Computed values

At the r2SCAN+rVV10 level, BaSnS3 [Pnma] shows a bulk modulus of 56 GPa.